compound	symmetry	case	theory	remark	result
otherwise H-passivated Si(001)-2×1 surface with rebonded SB steps	-	reaction SiH2Br2(g) → SiH2Br* + Br* (dissociative adsorption) at two neighbouring rebonded atoms at a step's foot (bare Si and bare Si), in-plane supercell area 4.73 nm²	r²SCAN+rVV10	-	zero-point correction to E_a from the adsorbed state -0.01 eV; difference in zero-point energy between the transition state and the separated reactants -0.01 eV; zero-point vibrational contribution to ΔE_ads in the pre-reaction state 0.00 eV; zero-point energy correction to the reaction energy from the separated reactants to the product 0.02 eV
Fe_5 cluster on 1L-WS₂	-	lowest-energy isomer identified, without surface reaction	GGA-PBEsol	the same calculation in r2SCAN+rVV10 missed its lab check; rests on an intact structure that is metastable against reacting with the surface	splitting energy into 3-atom + 2-atom adsorbed clusters 2.08 eV
TaCp(NH) adsorbed on N-terminated ε-TaN(10-11)	-	-	rev-vdW-DF2	-	minimum bond length from adsorbed-species tantalum to surface nitrogen 2.06 Å; shortest bond from adsorbate Ta to surface Ta 2.82 Å; minimum bond length from adsorbed-species carbon to surface tantalum 2.68 Å; minimum bond length from adsorbed-species nitrogen to surface tantalum 2.15 Å; maximum Ta-C bond length within the adsorbate 2.43 Å; length of the longest C-C bond within the adsorbed species 1.46 Å
(110) facet of CuCl	-	reaction Cu(acac)* → Cu vacancy + Cu(acac)(g) at a top Cu atom (originally bonded to 3 Cl), 1.60 nm² slab cell	rev-vdW-DF2//r²SCAN+rVV10	not checked against measurements; the whole slab distorted, so it may not be the real surface	energy change on desorption of the etch product 1.98 eV
freestanding anatase (I41/amd) TiO₂ (101) slab with 6 cation layers	-	p(2×1), clean surfaces, 1 Mg on Ti sites plus 1 O vacancy per 39 Å², dopants one cation layer below the surface	one-shot HSE06 on r²SCAN+rVV10 orbitals and geometries	not checked against measurements; one-shot gaps come out too wide in this compound; the k-mesh can miss a band edge	electron affinity (EA) at the face closest to the dopants 3.81 eV; electron affinity (E_vac − E_C), far face 4.19 eV; theoretical band-gap energy (counting any surface states) 4.15 eV
H interstitial in amorphous In-Sn-O (In:Sn = 9:1)	-	N = 153 atoms, sample 2	HSE	a learned potential made the glass; the activation energy is too high, to judge by measurements on In-Ga-Zn oxides	long-range migration barrier from the lowest-energy site, charge state +1 1.08 eV
bixbyite In₂O₃	-	Ir-for-In substitution (Ir_In), at the In site with 6 O neighbors (average distance 2.18 Å), spin moment 3 μB in the +3 charge state and 2 μB in the +2 charge state	HISS	such values missed their lab check	E_em for electron capture at q = +3 (vertical, if radiative) 2.19 eV
amorphous mixed oxide of indium, gallium and zinc in the atomic proportions 2:1:2	-	O atom (bonded to 3 In and 1 Zn; 3.60 Å from the defect) at two interstitial H from a split H2 (charge 0; as one H on metal and a hydroxyl; the metals nearest to either H are Zn at 1.6 Å, In at 2.7 Å, In at 2.8 Å, Zn at 2.8 Å and In at 3.1 Å)	r²SCAN	not checked against measurements; a learned potential made the glass; with the core hole its sign may differ	initial-state O 1s binding energy relative to the average for oxygen in the defect-free film 0.23 eV; O 1s binding energy shift in the initial-state approximation, relative to the same atom without the defect 0.48 eV
polar Pca2₁ Hf₀.₅Zr₀.₅O₂ containing Tm on 12.5% of cation sites together with compensating O-site vacancies on 3.12% of O sites	-	no applied stress, one SQS realization with cell contents Hf₁₄Zr₁₄Tm₄O₆₂	HSE	not checked against measurements	lattice parameter a 5.259 Å; cell length b 5.080 Å; unit-cell edge c 5.127 Å
C-type Y₂O₃	-	vacancy-Ca pair (V_O–Ca_Y), q = 0, S = 1/2, 6-fold coordinated Y site with a mean O–Y distance of 2.28 Å, approximate C1 symmetry	r²SCAN on HSE06 geometries	-	total net spin on calcium atoms 0.14 electrons; total net spin on oxygen atoms 0.26 electrons; total net spin on yttrium atoms 0.60 electrons
hexagonal InN	P6₃mc, hexagonal	hexagonal wurtzite, tensile loading parallel to [0001], cell otherwise free to deform	r²SCAN	-	stored elastic energy at 15% elongation 193.6 meV/atom; stored elastic energy at 16.3% elongation 224.6 meV/atom; stored elastic energy at 16.9% elongation 238.3 meV/atom; stored elastic energy at 17.5% elongation 251.4 meV/atom; stored elastic energy at 18.1% elongation 265.5 meV/atom; stored elastic energy at 18.8% elongation 279.6 meV/atom
pristine p(2×2)-reconstructed Ge(100) with buckled dimers	-	C atom (in CH3; bonded to 3 H, and to Ge of the surface) of reacted Pt(MeCp)Me3 (split into C8H13Pt (on Ge) and CH3 (on Ge)), θ = 0.78 nm⁻²	r²SCAN ΔSCF on r²SCAN+rVV10 geometries	its lab check passed, but had no case like this; other products may be lower	C 1s core-level binding energy (CLBE, from the surface's pre-adsorption vacuum level, aligned to one measured peak) 288.42 eV
β-Si₃N₄	-	Ti-Si pair (Ti_Si–Si_N), charge +3, spin 1, on the N site with 3 Si at a mean 1.74 Å, about Cs symmetry, nucleus: Si with 4 N at 1.70 to 1.79 Å, 3.13 Å from the atom with the most spin, mean of 2 alike	r²SCAN on HSE06 geometries	-	site spin magnetisation (Voronoi-cell integration) 0.004 electrons
amorphous mixed oxide of indium, gallium and zinc in the atomic proportions 2:3:1	-	O atom (bonded to 4 In; 2.87 Å from the defect) at an O vacancy (charge 0; the missing O was bonded to 2 In, 1 Ga and 1 Zn; nearest metals Zn at 1.6 Å, Ga at 1.7 Å, In at 2.4 Å, In at 2.6 Å and In at 3.5 Å)	HSE06 on r²SCAN geometries	such values missed their lab check; a learned potential made the glass	¹⁷O quadrupolar coupling constant C_Q -1.36 MHz
Zn₂SnO₄ (P₄₁₂₂), with 25% of Sn replaced by Hf (3.1 × 10^21 cm^-3)	-	periodic array of neutral dopants, at the undoped r2SCAN lattice, site symmetry 2	r²SCAN	not checked against measurements	⟨d_NN⟩ around Hf 2.084 Å; minimum nearest-neighbour distance of Hf 2.006 Å; longest Hf nearest-neighbor bond length 2.163 Å; off-site displacement of the hafnium atom 0.08 Å; average nearest-neighbor distance of the replaced atom in the undoped crystal 2.076 Å
amorphous mixed oxide of indium, gallium and zinc in the atomic proportions 10:1:1	-	Zn atom (bonded to 4 O; 3.68 Å from the defect) at an O vacancy holding two H (charge 0; as two H on metals; the missing O was bonded to 2 Ga and 1 Zn; nearest metals Ga at 1.6 Å, Ga at 2.1 Å, Zn at 2.1 Å, Ga at 3.2 Å and In at 3.5 Å)	HSE06 on r²SCAN geometries	such values missed their lab check; a learned potential made the glass; includes a lasting rearrangement of the glass	C_Q(⁶⁷Zn) 23.0 MHz
adsorbate-free Cu(100)	-	Cl atom (bonded to B, and to 2 Cu of the surface) of intact adsorbed BCl3, θ = 0.99 nm⁻²	RPBE ΔSCF on r²SCAN+rVV10 geometries	its lab check passed, but had no case like this	Cl 2p3/2 BE (vs. E_F, one-point calibration to experiment) 199.51 eV
perovskite BaTiO3 with 1 Sc for Ti and 1 F for O in 8 formula units	-	lowest arrangement found, stress-free, space group Cm	GGA-PBEsol	not checked against measurements	minimum Γ-point optical phonon wavenumber (40-atom cell, without LO/TO splitting) 93 cm⁻¹; maximum optical phonon frequency at Γ (40-atom cell, LO–TO splitting neglected) 783 cm⁻¹
Br-covered GaAs(110) at a coverage of 1.5 Br atoms/nm², starting from the clean surface	-	1.35 nm² slab cell	RPBE//r²SCAN+rVV10	r2SCAN+rVV10 missed its lab check on level shifts	ΔE_vac vs. the unmodified surface (referenced to the potential deep in the slab) 0.39 eV
AlAs (F-43m) with Be on 3.12% of the Al sites (6.8×10²⁰ cm⁻³)	-	periodic array of neutral dopants, at the undoped r2SCAN lattice, no spin-orbit coupling	LAK on r²SCAN geometries	not checked against measurements	ε_v − ε_F 0.144 eV; depth of the Fermi level below the CBM 2.289 eV
H interstitial in amorphous In-Hf-O (In:Hf = 5:1)	-	N = 155 atoms, sample 3	r²SCAN	a learned potential made the glass; not checked against measurements	mean energy over all O sites relative to the most stable form found, charge +1 0.72 eV; standard deviation of the energy over all O sites, charge +1 0.33 eV
low-cristobalite SiO₂ (101) facet terminated by single silanols at 4.9/nm²	-	C atom (in C3H9O4Si; bonded to 2 H, O and C) of the adsorbed product of the step O-SiHMe(OEt)* + O3 → O-SiMe(OEt)(OOOH)* (earlier: SiHMe(OEt)2 binds at O-H and loses OEt as EtOH), θ = 0.61 nm⁻²	HSE06 ΔSCF on r²SCAN+rVV10 geometries	not checked against measurements; the product may have lower forms	core-level C 1s binding-energy shift (relative to C bonded to 2 H, O and C in gaseous SiHMe(OEt)2) 0.28 eV
O_i near the a-ZrO₂/a-Al₂O₃ interface	-	at a depth of 1.5 Å in amorphous Al₂O₃ from interface 1, first shell of 1 Al + 3 Zr for defect charge +2 and 3 Al + 1 Zr for -2	HSE	one site in one model	total spin moment in charge state -1 1 μB; nearest-neighbour distance of the O atom (O–Al), q = -1 1.971 Å; IAO charge of the O atom, charge state -1 -0.48 e; largest Hirshfeld atomic magnetic moment, on O, in charge state -1 0.77 μB
fluorinated (1̄11) surface of monoclinic HfO₂ with 18.3 F atoms per nm²	-	Zr atom (bonded to 3 N and 5 C, and to F of the surface) of intact adsorbed ZrCp(NMe2)3, θ = 0.76 nm⁻²	HSE06 ΔSCF on r²SCAN+rVV10 geometries	not checked against measurements; the surface is metastable, as it has a lower form; partly dissociated, with a bond stretched by over 18%; a bond of the surface opens; less sure for a transition metal in a compound	core-electron binding-energy shift, Zr 3d5/2, relative to Zr bonded to 3 N and 5 C in ZrCp(NMe2)3 gas 2.05 eV
reaction of SiH(SiH₃)F-SiH₃ with H₂O₂/HF in water (Si-Si bond oxidation, silicon cluster model)	-	microsolvated by 3 additional waters, 1 M etchant with its components preassociated, oxidation via a stepwise route	DLPNO-CCSD(T)/CBS//B3LYP-D4 plus ωB97M-V/SMD solvation	this method missed its lab check; a structure keeps a stray imaginary mode	free energy of the pre-reaction complex with respect to the isolated reactants at 25 °C 25.5 kJ/mol
wurtzite GaN	P6₃mc, hexagonal	Rh interstitial defect (Rhᵢ), charge 0, spin 1/2, about C1 symmetry, nucleus: Ga with 4 N at 1.91 to 1.95 Å, 4.16 Å from the atom with the most spin	HSE	the isotropic part lacks core polarization	gallium-69 contact hyperfine constant 65.9 MHz; anisotropic part (A∥ − a_iso)/2 of the ⁶⁹Ga hyperfine interaction 5.01 MHz
adsorbate-free CoSi₂(111) cut to expose an intact Si-Co-Si sandwich layer	-	Br atom (in Br3Ti; bonded to Ti, and to Si of the surface; one of 2 alike) of reacted TiBr4 (split into Br3Ti (on Co and Si) and Br (on Co and Si)), θ = 0.91 nm⁻²	r²SCAN ΔSCF on r²SCAN+rVV10 geometries	not checked against measurements; other products may be lower	ΔBE(Br 3d5/2) vs. Br bonded to Ti in TiBr₄(g) (adsorbate-free surface work function Φ added) -1.95 eV; Br 3d5/2 BE shift, initial-state part (adsorbate-free surface WF added, reference: Br bonded to Ti in gas-phase TiBr₄) 0.44 eV; electronic relaxation part of the work-function-corrected bromine 3d5/2 XPS shift vs. Br attached to Ti in TiBr₄ vapour (Φ of the adsorbate-free surface added) -2.39 eV
the reaction CHC* → C2* + H* on Al/Cu-terminated θ-CuAl2(101)	-	-	harmonic transition-state theory on optB88-vdW//rev-vdW-DF2	the same calculation in rev-vdW-DF2 missed its lab check on barriers; the surface itself rearranges	log10(k_f/s⁻¹) at 200 °C 0.1; log10(k_f/s⁻¹) at 300 °C 2.4; log10(k_f/s⁻¹) at 400 °C 4.1; log10 of the reverse rate constant in s⁻¹ at 300 °C, per site at unit coverages 5.3
amorphous In-Ga oxide (In:Ga = 3:1)	-	In atom (bonded to 6 O; 3.91 Å from the defect) at an O vacancy holding two H (charge 0; as two H on metals; the missing O was bonded to 3 In and 1 Ga; nearest metals In at 2.1 Å, Ga at 2.2 Å, In at 2.3 Å, In at 2.4 Å and In at 3.3 Å)	r²SCAN	such values missed their lab check, which had only other elements; a learned potential made the glass	¹¹⁵In NMR quadrupolar coupling parameter C_Q -161 MHz; asymmetry η_Q of the quadrupole coupling tensor 0.82
adsorbate-free Pd(111)	-	C atom (bonded to 3 H and C) of intact adsorbed acetic acid, θ = 0.95 nm⁻²	r²SCAN ΔSCF on r²SCAN+rVV10 geometries	the hole is probably overscreened in this small cell; a charge-transfer final state, so the main line may lie higher	C 1s BE (vs. E_F, one-point calibration to experiment) 285.73 eV
beta-Ga2O3	C2/m, #12	gallium-site technetium, charge +1, spin 3/2, on the Ga site with 6 O at a mean 2.00 Å, about Cs symmetry, nucleus: Ga with 4 O at 1.82 to 1.86 Å, 3.38 Å from the atom with the most spin, mean of 2 alike, the higher in isotropic coupling's size of 2 such	HSE	the isotropic part lacks core polarization	gallium-69 contact hyperfine constant 16.7 MHz; anisotropic part (A∥ − a_iso)/2 of the ⁶⁹Ga hyperfine interaction 1.25 MHz
zinc-blende CdTe	F-43m	interstitial Ti	DD-RSH-CAM	a lower state may be missing; this method missed its lab check on levels	PL FWHM (300 K, hole capture, initial charge +1) 0.25 eV